DFT results

tetragonal (P42/nmc) phase of HfO2 doped with In on 6.25% of cation sites, with 1.56% of the O sites vacant for charge compensation, in-plane lattice fixed to the polar phase's (001) plane at -2% biaxial strain, most stable orientation of this phase, one Hf30In2O63 special quasirandom structure / r²SCAN (remark: the same calculation in r2SCAN+rVV10 missed its lab check; the tetragonal cell is distorted, and is tetragonal only on average) / energy difference from the polar Pca2_1 film, E − E_film(Pca2_1): 46.6 meV per formula unit
polar Pca2₁ phase of ZrO2 with 12.5 cat.% Sc and compensating vacancies on 3.12% of O sites, (111) epitaxial film, 0% biaxial strain, alloy modeled by one Zr28Sc4O62 SQS / PBEsol (remark: not checked against measurements; the polar phase is strongly distorted) / lattice parameter a: 5.219 Å / cell length b: 5.053 Å / lattice parameter c: 5.096 Å
a bilayer of SnSSe (Se-Sn-S from the bottom) on SnS2 in AbC AbC stacking, sites lettered from the bottom, anions in capitals, strained to a common lattice / HSE06-D3(BJ) on r2SCAN+rVV10 geometries (remark: not checked against measurements) / potential step (top vacuum minus bottom vacuum): -273.7 mV
H-covered diamond(110), reaction SiH3(g) + H* → SiH4(g) (abstraction by a radical) at a surface C atom, 1.07 nm² cell / transition-state theory on rev-vdW-DF2//r2SCAN+rVV10 (remark: r2SCAN+rVV10 missed its lab check on barriers) / log10(rate/s⁻¹) per free site from the gas at 1 Torr, 700 °C: 3.3 / log10(rate/s⁻¹) per free site from the gas at 1 Torr, 900 °C: 3.6 / log10(rate/s⁻¹) per free site from the gas at 1 Torr, 1100 °C: 3.8